* MnPS$_3$(011) surface in C2/m, no. 12, terminated by half a layer of S over half a layer of S, MnP, half a layer of S and 2 S: r2SCAN+rVV10 Mn magnetic moment (topmost sites, within atomic spheres) 4.23 Bohr magnetons
* Bi$_5$Fe$_2$O$_{12}$(100) surface in C2/m, no. 12, terminated by Bi over Bi and 2 O: r2SCAN Fe magnetic moment (topmost sites, within atomic spheres) 3.35 Bohr magnetons
* NbCrP(210) surface in Pnma, no. 62, terminated by P over Nb: r2SCAN Cr magnetic moment (topmost sites, within atomic spheres) 2.65 Bohr magnetons
* NbVO4 in C2/m, (110) surface, ending in O over O and V: r2SCAN+U V magnetic moment (topmost sites, within atomic spheres) 1.47 Bohr magnetons
* double perovskite Sr$_2$InOsO$_6$(010) surface, terminated by O over O: r2SCAN Os magnetic moment (topmost sites, within atomic spheres) 0.58 Bohr magnetons
* FeNi(20-1) surface in C2/m, no. 12, terminated by Fe over Ni: r2SCAN Fe magnetic moment (topmost sites, within atomic spheres) 3.08 Bohr magnetons, Ni magnetic moment (topmost sites, within atomic spheres) 0.90 Bohr magnetons
* MnCo$_3$Ga$_2$(001) surface in Cmmm, no. 65, terminated by half a layer of MnGa$_2$ over 3 Co: r2SCAN Mn magnetic moment (topmost sites, within atomic spheres) 3.76 Bohr magnetons
* MnGeS$_4$(100) surface in C2/m, no. 12, terminated by 2 S over MnGe: r2SCAN+rVV10 Mn magnetic moment (topmost sites, within atomic spheres) 2.97 Bohr magnetons
* CsV$_2$OS$_2$(001) surface in P4/mmm, no. 123, terminated by half a layer of Cs over S: r2SCAN (remark: The work function lies outside the usual range, so it may be wrong) V magnetic moment (topmost sites, within atomic spheres) 1.60 Bohr magnetons
* Dy$_3$CoGaSe$_7$(10-10) surface in P6$_3$, no. 173, terminated by half a layer of Co over Se, Se, Se, Dy, Dy, Se, GaSe, Dy, Se, Se, Se, Se, Dy, GaSe, Se, Dy, Dy, Se, Se, Se and 2 Co: r2SCAN (remark: 4f moments left out) Co magnetic moment (topmost sites, within atomic spheres) 2.18 Bohr magnetons
* Ni3In in P63/mmc, (0001) surface, ending in Ni3In over Ni3In: r2SCAN Ni magnetic moment (topmost sites, within atomic spheres) 0.54 Bohr magnetons
* MnCoGe(101) surface in Pnma, no. 62, terminated by Ge over Mn: r2SCAN Mn magnetic moment (topmost sites, within atomic spheres) 3.68 Bohr magnetons, Co magnetic moment (topmost sites, within atomic spheres) 1.25 Bohr magnetons
* CuSiF$_6$·4H$_2$O(111) surface in P2$_1$/c, no. 14, terminated by F over 2 H: r2SCAN+rVV10 Cu magnetic moment (topmost sites, within atomic spheres) 0.74 Bohr magnetons
* Gd$_3$RuO$_7$(101) surface in Cmcm, no. 63, terminated by half a layer of O over O and O: r2SCAN Gd magnetic moment (topmost sites, within atomic spheres) 6.80 Bohr magnetons, Ru magnetic moment (topmost sites, within atomic spheres) 1.39 Bohr magnetons
* Mn2Au5 in C2/m, (001) surface, ending in half a plane of Au over Au, Mn, Au, Au and Mn: r2SCAN Mn magnetic moment (topmost sites, within atomic spheres) 4.31 Bohr magnetons
* SrIrO$_4$(010) surface in C2/c, no. 15, terminated by SrO$_2$ over Ir: r2SCAN O magnetic moment (topmost sites, within atomic spheres) 0.42 Bohr magnetons, Ir magnetic moment (topmost sites, within atomic spheres) 0.91 Bohr magnetons